Simulation summary

* monoclinic GeSiN2O(001) slab (#4), film 19.2 angstroms in thickness: LDA IP 6.84 eV